compound  symmetry  case  method  result  experiment
CaAg₄SnTe₄  P2/m  -  HSEsol  net magnetic moment 0.00 μB/atom  -
MnNi₆AlH₂  Fm-3m  -  r²SCAN  largest atomic moment 3.80 μB; magnetisation 0.66 T; size of the spin polarisation at Fermi level 43 %; lead of parallel spins over the best other order 66 meV per magnetic atom  -
Mn₂Th₃N₆  I4/mmm  -  r²SCAN  net magnetic moment 0.00 μB/atom  -
VOF  P21/c  -  r²SCAN+U  largest atomic moment 1.51 μB; magnetisation 0.70 T; lead of parallel spins over the best other order 1 meV per magnetic atom  -
U₂ZrSe₃S₃  P-62m  -  r²SCAN  largest atomic moment 1.92 μB; magnetisation 0.25 T; size of the spin polarisation at Fermi level 79 %; lead of parallel spins over the best other order 2 meV per magnetic atom  -
BaW₂O₇  I4/mmm  -  a learned potential, which relaxed it where DFT didn't  volume, as a learned potential alone relaxes it 12.69 Å³ per atom; formation energy, as a learned potential alone relaxes it -2.447 eV per atom; energy above rivals, as a learned potential alone relaxes it 148 meV per atom  -
RaSrI4  P212121  -  HSEsol  formation energy -1.91 eV/atom  -
NiGeSe  P2₁3  -  PBE  net magnetic moment 0.00 μB/atom  -
CuPd2F6  P21/c  -  r²SCAN  net magnetic moment 0.00 μB/atom  -
Tl₂NiMnO₆  Fm-3m  -  PBE  calculated band gap 0.00 eV  -
Li₃Bi  R3m  -  r²SCAN  calculated band gap 0.74 eV  Li3Bi (Fm-3m): band gap = 0.7 eV (thermal gap)
CaSnN2  I-42d  no spin  r²SCAN  formation energy -0.56 eV/atom  -
Ba₂PbPoO₆  C2/m  -  HSE06  net magnetic moment 0.00 μB/atom  -
Ta₃CP  Cmcm  -  r²SCAN  bulk modulus 260 GPa  -
CaGeF6  Fm-3m  -  r²SCAN  volume 16.5 Å³/atom  -
LiYS2  Cm  -  r²SCAN  density 3.21 g/cm³; energy above competing phases 58 meV/atom; cohesive energy 4.97 eV/atom  -
TlCdF₃  R3m  -  r²SCAN  density 7.21 g/cm³; energy above competing phases 5 meV/atom; cohesive energy 3.41 eV/atom  TlCdF3 (perovskite (cubic), Pm-3m): density = 7.309 g/cm³ (298 K, X-ray)
SrCa₂SnS₄  P2/m  -  r²SCAN+rVV10  strongest Raman line above 50 cm⁻¹ 265 cm⁻¹; scattering efficiency of the strongest Raman line above 50 cm⁻¹ 163.5 10⁻⁹ per cm and steradian; scattering efficiency of all the Raman lines above 50 cm⁻¹, longitudinal ones aside 593.8 10⁻⁹ per cm and steradian; share of the strongest Raman line in the area of all above 50 cm⁻¹, longitudinal ones aside 28 %; highest vibration at Γ, without the longitudinal shift 265 cm⁻¹  -
Rb₅Lu(O₂)₄  I-4  -  r²SCAN  density 4.52 g/cm³; energy above competing phases 30 meV/atom; cohesive energy 3.73 eV/atom  -
Na₂PtS₂  Cmc2₁  -  DD-r²SCANH with spin-orbit coupling  calculated band gap 2.67 eV  -
Lu2MgS4  Fd-3m  -  r²SCAN+rVV10  density 5.14 g/cm³; energy above competing phases -6 meV/atom; cohesive energy 5.49 eV/atom  -
Pd₃Se₅Cl  P-1  -  r²SCAN+rVV10  net magnetic moment 0.00 μB/atom  -
Mn₂Ni₄AlSi  R-3m  -  r²SCAN  net magnetic moment 1.12 μB/atom  -
Zn₂Sn₂AsP₃  R3m  -  r²SCAN  volume 23.3 Å³/atom  -
KMnO4  I-42m  -  PBE  net magnetic moment 0.00 μB/atom  -
UO₃  Cmcm  -  r²SCAN  formation energy -3.19 eV/atom  UO3 (phase not stated): formation enthalpy = -291 kcal/mol (298 K)
CsSrBrCl₂  Cmcm  -  HSE06  calculated least direct gap 6.09 eV  -
Cs₃Ag₃P₂  R-3m  -  HSE06  calculated band gap 2.09 eV  -
RaTiO3  Pm-3m  -  an optimally tuned hybrid (PBE-based, with a spin-orbit correction)  calculated excess of the least direct gap over the band gap, by the optimally tuned hybrid 0.00 eV  -
Pb₂ThXeO₄  P4/mmm  -  r²SCAN+rVV10  density 7.77 g/cm³; energy above competing phases 50 meV/atom; cohesive energy 5.20 eV/atom  -
FeVMoO7  Cc  -  PBE  net magnetic moment 0.00 μB/atom  -
CsAgCl2  P4/mbm  -  DD-RSH-CAM with spin-orbit coupling  calculated excess of the least direct gap over the band gap by DD-RSH-CAM 0.26 eV  -